## Fe2P-type Pd2Ge
PBEsol results
unit-cell edge length a: 6.718 Å
c-axis lattice parameter: 3.388 Å
observed: a = 6.712, c = 3.408 Å (Fe2P type)